{"formula": "CdInBr3", "sg": "Pnma", "xc": "r2SCAN+rVV10", "formation energy per atom [eV/atom]": -0.9}